formula, space group, method, result
FeSCl7, No. 14, r²SCAN+U+rVV10, Fe 3d orbital occupancy per atom 5.8; occupied Fe 3d band centre relative to the VBM -4.95 eV; S 3p orbital occupancy per atom 3.2; Cl 3p orbital occupancy per atom 5.3; occupied Cl 3p band centre relative to the VBM -1.72 eV
Bi2MgIrO6, P21/c, r2SCAN, O 2p orbital occupancy per atom 5.0; occupied O 2p band centre relative to E_F -4.26 eV